DFT results

r2SCAN with HSE06 band edges predicts that a missing S atom in LuNaS$_2$ in R$\bar{3}$m, no. 166 (remark: further charges may be stable) has a PL FWHM (300 K, hole capture, initial charge +1) of 0.52 eV.